Q: What does r²SCAN+rVV10 give for Cd2STe (R-3m) (at 2 GPa)?
A: The lowest ω_opt(Γ) (< 0 if imaginary) is 69.29 cm-1.